{"compound": "diamond cubic Sn", "system": "Se at a substitutional site, 1 in 32", "method": "r2SCAN", "substitutional energy [eV]": 0.68}
{"compound": "monoclinic Sc₅ZrRu₆", "space_group": "C2/m", "system": "Y-for-Sc substitution (site 3 of 3), 1 in 10", "method": "MACE-MPA-0 (machine-learned potential)", "substitutional energy [eV]": 0.70}
{"compound": "tetragonal CaNi₄Si₆", "space_group": "I-42m", "system": "Sn-for-Si substitution (8-fold site), 1 in 18", "method": "PET-OMAD-S (machine-learned potential)", "substitutional energy [eV]": 0.73}
{"compound": "monoclinic Nb₂W₂S₅Te₃", "space_group": "Pm", "system": "Ta-for-Nb substitution (4-fold site), 1 in 4", "method": "r2SCAN+D3(BJ)", "substitutional energy [eV]": 0.09}
{"compound": "AgC4N3", "space_group": "Ima2", "system": "Br substituting for Ag, 1 in 4", "method": "vdW-DF-cx", "substitutional energy [eV]": 0.45}
{"compound": "orthorhombic HfZr₅In₆", "space_group": "Immm", "system": "Nb-for-Zr substitution (site 3 of 3), 1 in 15", "method": "HSE06", "remark": "doubtful: it includes the strain energy of another functional's geometry", "substitutional energy [eV]": 0.72}
{"compound": "trigonal HfPd₂Te₆", "space_group": "P-3m1", "system": "Sn-for-Pd substitution, 1 in 8", "method": "HSE06+D3(BJ)", "substitutional energy [eV]": 0.83}
{"compound": "cubic Pd₃In₇", "space_group": "Im-3m", "system": "Hf-for-In substitution (7-fold site), 1 in 28", "method": "SOGGA", "remark": "doubtful: it includes the strain energy of another functional's geometry", "substitutional energy [eV]": 0.57}
{"compound": "hexagonal Zr₆CoSn₂", "space_group": "P-62m", "system": "Hf-for-Zr substitution (13-fold site), 1 in 18", "method": "LDA", "remark": "doubtful: it includes the strain energy of another functional's geometry", "substitutional energy [eV]": 0.21}
{"compound": "monoclinic ordered In₀.₇₅Ga₀.₂₅As", "space_group": "Cm", "system": "Pb-for-Ga substitution (site 1 of 2), 1 in 6", "method": "PBEsol", "substitutional energy [eV]": 1.00}
{"compound": "orthorhombic Zr₃AlN", "space_group": "Cmcm", "system": "Sc-for-Zr substitution (15-fold site), 1 in 18", "method": "vdW-DF-cx", "remark": "doubtful: it includes the strain energy of another functional's geometry", "substitutional energy [eV]": 0.12}
{"compound": "cubic MgIn₇", "space_group": "Fm-3m", "system": "Cd-for-Mg substitution, 1 in 4", "method": "HSE06", "substitutional energy [eV]": 0.31}
{"compound": "Sc4O", "space_group": "Pm-3m", "system": "W substituting for Sc (12-fold site), 1 in 32", "method": "PET-MAD-S 1.6 (machine-learned potential)", "substitutional energy [eV]": 0.52}
{"compound": "trigonal NbSn₃S₇Se", "space_group": "P3m1", "system": "In-for-Sn substitution (site 3 of 3), 1 in 9", "method": "PET-OMAD-S (machine-learned potential)", "remark": "doubtful: it includes the strain energy of another functional's geometry", "substitutional energy [eV]": 0.75}
{"compound": "tetragonal Ru₄FeAl₃", "space_group": "P4/mmm", "system": "Co-for-Fe substitution, 1 in 4", "method": "optB88-vdW", "remark": "doubtful: it includes the strain energy of another functional's geometry", "substitutional energy [eV]": 0.61}
{"compound": "NiAs-type AlP", "space_group": "P63/mmc", "system": "Ti substituting for Al, 1 in 18", "method": "SevenNet-l3i5 (machine-learned potential)", "substitutional energy [eV]": -1.86}